Computed values

Q: What does r2SCAN+D3(BJ)+SOC give for double perovskite Cs₂AgInBr₆ (space group Fm-3m)?
A: The energy of formation is -1.5 eV/atom.

Task: estimate the PBE+D3(BJ) result for CdI2-type MgI₂ (space group P-3m1).
Answer: lattice constant a 4.123 Å, lattice constant c 6.830 Å, density 4.593 g/cm³ and mean distance to the nearest neighbour 2.912 Å
In the lab, it shows a = 4.14, c = 6.9 Å (CdI2 type) and a density of 4.43 g/cm³ (hexagonal).